crystal, space group, theory, result
MgRuSi, "P4/nmm, No. 129", r2SCAN, V_zz(Mg) -1.65 ×10²¹ V/m²; quadrupole asymmetry parameter for magnesium 0.00; unsigned quadrupole coupling constant (QCC) of Mg 7.93 MHz; Mg NQR frequency ν_NQR (highest line) 2.38 MHz; V_zz(Ru) 8.71 ×10²¹ V/m²; quadrupole asymmetry parameter for ruthenium 0.00
Rb3LaCe2S6, "C2/m, No. 12", r²SCAN+rVV10, V_zz(La) 6.66 ×10²¹ V/m²; quadrupole asymmetry parameter for lanthanum 0.00; unsigned quadrupole coupling constant (QCC) of La 33.2 MHz; La NQR frequency ν_NQR (highest line) 7.11 MHz
BiSbO4, P21/c, r2SCAN, V_zz(Bi) 29.3 ×10²¹ V/m²; quadrupole asymmetry parameter for bismuth 0.50; unsigned quadrupole coupling constant (QCC) of Bi 299 MHz; Bi NQR frequency ν_NQR (highest line) 48.8 MHz; V_zz(Sb) -16.9 ×10²¹ V/m²; quadrupole asymmetry parameter for antimony 0.15
V6CN2, P42/mnm, r2SCAN, V_zz(C) 0.44 ×10²¹ V/m²; quadrupole asymmetry parameter for carbon 0.43; V_zz(N) 0.46 ×10²¹ V/m²; quadrupole asymmetry parameter for nitrogen 0.02; unsigned quadrupole coupling constant (QCC) of N 0.225 MHz; N NQR frequency ν_NQR (highest line) 0.170 MHz
Hf3Ni3Sb4, "I-43d, No. 220", r2SCAN, V_zz(Hf) 11.0 ×10²¹ V/m²; quadrupole asymmetry parameter for hafnium 0.00; unsigned quadrupole coupling constant (QCC) of Hf 896 MHz; Hf NQR frequency ν_NQR (highest line) 192 MHz; V_zz(Ni) 1.84 ×10²¹ V/m²; quadrupole asymmetry parameter for nickel 0.00
Cm2O2(CN2), P-3m1, r2SCAN, V_zz(N) 1.37 ×10²¹ V/m²; quadrupole asymmetry parameter for nitrogen 0.00; unsigned quadrupole coupling constant (QCC) of N 0.676 MHz; N NQR frequency ν_NQR (highest line) 0.508 MHz
La6Bi3Sb2Se, "C2/m, No. 12", r²SCAN+rVV10, V_zz(Sb) 1.16 ×10²¹ V/m²; quadrupole asymmetry parameter for antimony 0.72; unsigned quadrupole coupling constant (QCC) of Sb 15.2 MHz; Sb NQR frequency ν_NQR (highest line) 4.22 MHz; V_zz(Se) 1.92 ×10²¹ V/m²; quadrupole asymmetry parameter for selenium 0.48
La2AgO2, "I4/mmm, No. 139", r2SCAN, V_zz(O) 0.47 ×10²¹ V/m²; quadrupole asymmetry parameter for oxygen 0.00; unsigned quadrupole coupling constant (QCC) of O 0.291 MHz; O NQR frequency ν_NQR (highest line) 0.087 MHz
C32H28N6NiO4, "P-1, No. 2", r²SCAN+rVV10, V_zz(Ni) -9.78 ×10²¹ V/m²; quadrupole asymmetry parameter for nickel 0.32; unsigned quadrupole coupling constant (QCC) of Ni 38.3 MHz; Ni NQR frequency ν_NQR (highest line) 19.5 MHz
LiRaH3, Pm-3m, r2SCAN, V_zz(Li) 0.00 ×10²¹ V/m²; V_zz(Ra) 0.00 ×10²¹ V/m²; V_zz(H) 0.074 ×10²¹ V/m²; quadrupole asymmetry parameter for hydrogen 0.00; unsigned quadrupole coupling constant (QCC) of H 0.0051 MHz; H NQR frequency ν_NQR (highest line) 0.0038 MHz
BaSb2Te4, "Cmcm, No. 63", r²SCAN+rVV10, V_zz(Ba) 6.47 ×10²¹ V/m²; quadrupole asymmetry parameter for barium 0.03; unsigned quadrupole coupling constant (QCC) of Ba 36.9 MHz; Ba NQR frequency ν_NQR (highest line) 18.5 MHz; V_zz(Sb) -5.49 ×10²¹ V/m²; quadrupole asymmetry parameter for antimony 0.20
K2FeO3, C2/c, r²SCAN+U, V_zz(K) 2.39 ×10²¹ V/m²; quadrupole asymmetry parameter for potassium 0.63; unsigned quadrupole coupling constant (QCC) of K 3.48 MHz; K NQR frequency ν_NQR (highest line) 1.85 MHz; V_zz(Fe) -4.66 ×10²¹ V/m²; quadrupole asymmetry parameter for iron 0.74
BaGaWO5, C2/c, r²SCAN+U, V_zz(Ba) 17.8 ×10²¹ V/m²; quadrupole asymmetry parameter for barium 0.16; unsigned quadrupole coupling constant (QCC) of Ba 102 MHz; Ba NQR frequency ν_NQR (highest line) 51.1 MHz; V_zz(Ga) 2.92 ×10²¹ V/m²; quadrupole asymmetry parameter for gallium 0.26
LiPtBe4, "F-43m, No. 216", r2SCAN, V_zz(Li) 0.00 ×10²¹ V/m²; V_zz(Pt) 0.00 ×10²¹ V/m²; V_zz(Be) -0.28 ×10²¹ V/m²; quadrupole asymmetry parameter for beryllium 0.00; unsigned quadrupole coupling constant (QCC) of Be 0.362 MHz; Be NQR frequency ν_NQR (highest line) 0.181 MHz
C2H10BGa, "P2_12_12_1, No. 19", r²SCAN+rVV10, V_zz(Ga) -31.3 ×10²¹ V/m²; quadrupole asymmetry parameter for gallium 0.69; unsigned quadrupole coupling constant (QCC) of Ga 130 MHz; Ga NQR frequency ν_NQR (highest line) 69.7 MHz; V_zz(B) -0.95 ×10²¹ V/m²; quadrupole asymmetry parameter for boron 0.30
Sc5Al2Sn, I4/mcm, r2SCAN, V_zz(Al) -1.47 ×10²¹ V/m²; quadrupole asymmetry parameter for aluminum 0.39; unsigned quadrupole coupling constant (QCC) of Al 5.20 MHz; Al NQR frequency ν_NQR (highest line) 1.52 MHz; V_zz(Sn) -5.22 ×10²¹ V/m²; quadrupole asymmetry parameter for tin 0.00